DFT results

PtSeS (space group P3m1, No. 156) by rev-vdW-DF2 => electronic DOS in a window of about ±0.4 eV centered on the Fermi energy 0.237 states/eV per atom
B2 TiCo by r2SCAN => electronic DOS in a window of about ±0.4 eV centered on the Fermi energy 0.622 states/eV per atom, spin polarization near the Fermi level 64.43 %, largest single-site spin moment (m_max) 1.401 Bohr magnetons
L12 PdNi3, Au_Ni center, 4.17% Au substitution by PBE => electronic DOS in a window of about ±0.4 eV centered on the Fermi energy 1.545 states/eV per atom, spin polarization near the Fermi level -63.27 %, net spin magnetic moment per cell 17.53 Bohr magnetons, largest single-site spin moment (m_max) 0.708 Bohr magnetons
Sn2Ge3 (space group Cm), As substituting for Ge (site 6 of 6), 1 in 18 by r2SCAN => electronic DOS in a window of about ±0.4 eV centered on the Fermi energy 0.122 states/eV per atom